First-principles data

At the r2SCAN level, Cs1 S3 Ta1 [P6<sub>3</sub>mc, no. 186] shows an electronic contribution to the dielectric constant from r2SCAN of 5.50. According to r2SCAN, Pb3S2I2 [C2/m] has an electronic contribution to the dielectric constant from r2SCAN of 8.47. According to r2SCAN, barium metaborate [R-3, no. 148] has an electronic contribution to the dielectric constant from r2SCAN of 2.61. According to r2SCAN, Ba1 O6 Ra2 Te1 [Fm-3m, no. 225] has an electronic contribution to the dielectric constant from r2SCAN of 3.76. According to r2SCAN, caesium hexafluorosilicate [P-3m1, no. 164] has an electronic contribution to the dielectric constant from r2SCAN of 2.12. At the r2SCAN level, B3 Na3 O16 Si5 [P2<sub>1</sub>, no. 4] shows an electronic contribution to the dielectric constant from r2SCAN of 2.41. According to r2SCAN, thorutite (thorium titanate) has an electronic contribution to the dielectric constant from r2SCAN of 5.06. At the r2SCAN level, CuMoTe2Cl [P-3m1] shows an electronic contribution to the dielectric constant from r2SCAN of 11.78. At the r2SCAN level, zinc telluride [P6<sub>4</sub>22, no. 181] shows an electronic contribution to the dielectric constant from r2SCAN of 10.86. In the lab, ZnTe (F-43m) shows an electronic permittivity of 7.28 (300 K). At the r2SCAN level, wolframite-type gallium orthotantalate shows an electronic contribution to the dielectric constant from r2SCAN of 4.62. According to r2SCAN, LiMg4GaO6 [P3112] has an electronic contribution to the dielectric constant from r2SCAN of 3.19. At the r2SCAN level, Ba1 Cl5 Tl3 [I4/mmm, no. 139] shows an electronic contribution to the dielectric constant from r2SCAN of 4.03. According to r2SCAN, dilithium metasilicate [Cmc2<sub>1</sub>, no. 36] has an electronic contribution to the dielectric constant from r2SCAN of 2.56. According to r2SCAN, Ba2 Bi1 H2 Na1 [Pnma, no. 62] has an electronic contribution to the dielectric constant from r2SCAN of 6.70. At the r2SCAN level, NaMgP [P4/nmm] shows an electronic contribution to the dielectric constant from r2SCAN of 5.92. At the r2SCAN level, PTeO4F [Cc] shows an electronic contribution to the dielectric constant from r2SCAN of 2.97.